Simulation summary

tetragonal Ba8Bi4O3 [I4/mmm] by r2SCAN+rVV10 → formation energy from the elements -1.79 eV per atom
rhombohedral K4SnCl6 [R-3c] by r2SCAN+rVV10 → formation energy from the elements -1.99 eV per atom
hexagonal Ti2ZnN [P6_3/mmc] by DFT (r2SCAN) → formation energy from the elements -1.14 eV per atom
A15 Nb3Ir by DFT (r2SCAN) → formation energy from the elements -0.49 eV per atom